Simulation summary

Formula  Case  Theory  Remark  Mean electrostatic potential at the upper layer's atoms minus the lower's [mV]
a parallel bilayer of GaSe in AbbA BccB stacking  at +4% biaxial strain, sites lettered from the bottom, anions in capitals  rev-vdW-DF2 with spin-orbit coupling  not checked against measurements  -15.2